r2SCAN on r2SCAN+rVV10 geometries run on Ru(0001) with a quarter monolayer of atomic oxygen adsorbed at hcp hollows in a (2×2) arrangement, surface Ru atom (bonded to O and 9 Ru, and to O of the adsorbate; 0.9 Å below the adsorbate-free surface's top heavy atom) beside intact adsorbed Hf(MeCp)2Me(OMe), coverage 0.57 per nm² (remark: at best metastable, as a reacted form is lower) finished: ground-state q_Bader(Ru) = 0.36 e, Bader atomic charge q(Ru) in the core-hole final state, hole charge counted = 0.05 e
transition-state theory on HSE06-D3(BJ)//r2SCAN+rVV10 with a ωB97M-V cluster correction run on α-cristobalite SiO2(101) surface with 4.9 single silanol groups/nm², reaction O-WF5* + H2Se → O-WF4(SeH)* + HF (co-reactant's ligand exchange; following O-H* + WF6 → O-WF5* + HF; the grafted W is bonded to one O of the surface), 1.63 nm² cell (remark: r2SCAN+rVV10 missed its lab check on barriers; a higher saddle may lie on the way) finished: log10 surface reaction rate constant (s⁻¹, from the adsorbed state, 300 °C) = -0.4, log10 surface reaction rate constant (s⁻¹, from the adsorbed state, 400 °C) = 1.0
r2SCAN on HSE06 geometries run on gallium nitride (GaN), B-Cd pair (B(Ga)–Cd(Ga)), charge 0, spin 1/2, about C1 symmetry, nucleus: Ga with 4 N at 1.93 to 2.00 Å, 4.39 Å from the atom with the most spin (remark: the isotropic part lacks core polarization; in a test radical the isotropic part was over 25% off the all-electron value) finished: Fermi contact term for ⁶⁹Ga = 2.36 MHz, ⁶⁹Ga anisotropic hyperfine parameter b (A∥ = a + 2b) = 6.80 MHz
r2SCAN with a full core hole run on amorphous ternary oxide containing gallium and zinc in a mole ratio of 1 to 1, O atom (neighbours Ga at 1.83 Å (which has 4 O), Ga at 1.85 Å (4 O), Zn at 2.05 Å (4 O)), defect-free, quenched sample 3, 1 eV broadening, energy scale calibrated to ZnO's measured peak (remark: not checked against measurements; a learned potential made the glass) finished: cross-section at the top of the only O K-edge NEXAFS peak = 1.13 Mb
HSE06 on r2SCAN geometries run on Ge in Fd-3m, No. 227, ordered alloy with Sn on 1 of 16 Ge sites, neutral Ge15Sn cell of symmetry R3m, in tension along [111], other stresses relaxed (remark: not checked against measurements; a rough estimate, from a coarse k-mesh; earlier instabilities weren't tested) finished: ideal tensile strength estimated at the r2SCAN peak strain = 13.9 GPa
HSE06 run on α-Al2O3 in R-3c, Hf on Al's site next to interstitial O, charge +2, spin 1/2, about C1 symmetry, nucleus: O with 3 Al at 1.86 to 2.01 Å and 1 Hf at 1.99 Å, 2.37 Å from the atom with the most spin finished: p-projected spin magnetization within the atom's PAW sphere = 0.025 electrons
r2SCAN with a full core hole run on amorphous In-Zn oxide (In:Zn = 1:2), O atom (neighbours Zn at 2.02 Å (which has 5 O), Zn at 2.13 Å (5 O), In at 2.17 Å (5 O), In at 2.19 Å (5 O); 2.45 Å from the defect) at an O vacancy (charge 0; the missing O was bonded to 2 In and 3 Zn; nearest metals Zn at 2.0 Å, In at 2.0 Å, Zn at 2.1 Å, In at 2.2 Å and Zn at 2.5 Å) (remark: such values missed their lab check; a learned potential made the glass; it may ionize in a larger cell) finished: O K-edge NEXAFS onset shift referenced to the same atom without the defect = -0.24 eV, centre-of-gravity shift of the O K-edge absorption spectrum with respect to the same atom in the defect-free cell = 0.00 eV
RPBE on r2SCAN geometries run on hydroxylated (-111) surface of monoclinic HfO2, with 2.3 terminal and 2.3 bridging OH per nm², recoil ejection of OH from the surface, kick along the outward normal to the group OH as a whole, which has 2 O-Hf bonds to the surface and whose O lies 1.22 Å below the highest atom, 1.31 nm² cell at 0 K (remark: not checked against measurements) finished: ΔE for removal of neutral OH to infinity (all atoms frozen) = 6.09 eV
binary-encounter-Bethe (BEB) theory on G0W0 levels//ωB97X-D3(BJ) run on gaseous MoCl(OEt), name: chloro(ethoxo)molybdenum (remark: not checked against measurements) finished: total electron-impact ionization cross section Q_ion(50 eV) = 16.3 Å², total electron-impact ionization cross section Q_ion(70 eV) = 17.1 Å², total electron-impact ionization cross section Q_ion(100 eV) = 16.6 Å², total electron-impact ionization cross section Q_ion(200 eV) = 13.2 Å², total electron-impact ionization cross section Q_ion(500 eV) = 7.75 Å², total electron-impact ionization cross section Q_ion(1000 eV) = 4.70 Å²
r2SCAN-D4//ωB97X-D3(BJ) run on the gas-phase dissociative ionization e⁻ + Sb(NHMe)3 → Sb(NHMe)2 + NHMe⁺ (rearranged) + 2 e⁻ (remark: not checked against measurements) finished: 0 K thermochemical threshold energy = 8.58 eV
r2SCAN molecular dynamics run on bare In0.5Ga0.5As(110), recoil ejection of As from the surface, kick 25° from the outward normal at a random open azimuth to the As atom, which has 2 As-In and 1 As-Ga bonds to the surface and is outermost, 1.46 nm² cell at 0 K, one trajectory after a recoil of 7.719 eV finished: potential energy change at 156.65 fs = 5.56 eV, potential energy change at 197.37 fs = 5.95 eV, potential energy change at 252.64 fs = 6.17 eV
r2SCAN+rVV10//rev-vdW-DF2 run on the reaction Rh(acac)(cod)* → Rh(CH3C(O)CHC(CH2)O)(cod)* + H* on Rh(111) precovered with 23.5 B per nm², 1.57 nm² cell, acac: acetylacetonate, cod: 1,5-cyclooctadiene (remark: the same calculation in rev-vdW-DF2 missed its lab check on clean surfaces' barriers; the layer has a lower arrangement that the search missed; the surface itself rearranges; the search may have missed a lower arrangement of the layer; the slab's lower magnetic state isn't used; it binds differently on the clean surface) finished: change in transition-state energy from the clean surface, with both energies relative to the gas = 1.51 eV